Computed values

crystal & symmetry & theory & E_coh (SOC) [eV per atom] \\
\hline
AlIrCl6 & #5 & r2SCAN+rVV10 & 3.61 \\
RbAlW2O8 & #164 & DFT (r2SCAN) & 6.07 \\
RbMnOsO6 & P312 & DFT (r2SCAN) & 4.74 \\
K2HfS3 & #63 & r2SCAN+rVV10 & 4.61 \\
ScHfTaO6 & #102 & DFT (r2SCAN) & 7.40 \\
Li4TiOsO6 & #5 & DFT (r2SCAN) & 5.23 \\
Rb2PtCl6 & #225 & r2SCAN+rVV10 & 3.22 \\
Li4RuIrO6 & #5 & DFT (r2SCAN) & 4.63 \\